Crystal, Space group, Theory, Average volume per atom [Å^3/atom]
TaTiWMo5, #107, PBEsol, 15.6